Computed values

PbMn2O6 (P-31m) / r²SCAN+U / electron DOS mass mde: 1.3 m_0 / NC (300 K): 3.9e+19 cm^-3 / energy distance to the next-lowest conduction band with the same spin orientation: 0.24 eV / effective mass (holes): 4.9 m_0 / density of states effective mass of holes: 6.7 m_0 / effective valence band density of states (300 K): 4.4e+20 cm^-3